First-principles data

RPBE predicts that F* on Co(0001) with 1 ML H* in fcc hollows (surface concentration 1.19E14 cm-2) (remark: at best metastable, as a reacted form is lower in r2SCAN+rVV10) has a d_min(F_ads-Co_surf) of 2.13 angstrom.